orthorhombic KAg$_2$Cl$_3$ (Cmcm, orthorhombic) | r²SCAN+rVV10 | electron density of states mass: 0.40 m_e | effective density of conduction states at 300 K: 6.4e+18 per cm³ | distance to the next conduction band: 1.60 eV | hole mass: 1.1 m_e | hole density of states mass: 4.2 m_e | effective density of valence states at 300 K: 2.2e+20 per cm³
Fr3OsH7 (Fmm2) | DFT (r2SCAN) | electron density of states mass: 0.45 m_e | effective density of conduction states at 300 K: 7.7e+18 per cm³ | distance to the next conduction band: 0.36 eV | hole mass: 9.6 m_e | hole density of states mass: 12 m_e | effective density of valence states at 300 K: 1.1e+21 per cm³
Cs2AcScSe4 (P2/m) | r²SCAN+rVV10 | electron density of states mass: 0.91 m_e | effective density of conduction states at 300 K: 2.2e+19 per cm³ | distance to the next conduction band: 0.04 eV | hole mass: 0.82 m_e | hole density of states mass: 1.0 m_e | effective density of valence states at 300 K: 2.6e+19 per cm³
monoclinic Cs$_2$AcPuS$_4$ (P2/m, monoclinic) | r²SCAN+rVV10 | electron density of states mass: 5.0 m_e | effective density of conduction states at 300 K: 2.8e+20 per cm³ | distance to the next conduction band of its spin: 0.14 eV | distance to the conduction bottom of the other spin: 0.64 eV | hole mass: 4.7 m_e | hole density of states mass: 2.4 m_e